Formula & Space group & Case & Method & Tr(κ_L)/3 at 300 K from DFT (r2SCAN) and the Boltzmann transport equation [W/(m K)] & Smallest principal value of the lattice thermal conductivity tensor at 300 K calculated with the r²SCAN functional [W/(m K)] & Ratio of maximum to minimum directional lattice thermal conductivity at 300 K from the Boltzmann transport equation with the r2SCAN functional & Mean phonon Γ/ω at 300 K (r2SCAN BTE) [%] & Relative coherence contribution to the lattice thermal conductivity at 300 K (BTE, r2SCAN) [%] \\
\hline
ilmenite-type zinc metatitanate & R-3 & temperature: 300 & Boltzmann equation in r²SCAN & 6.44 & 5.70 & 1.20 & 3.2 & 9 \\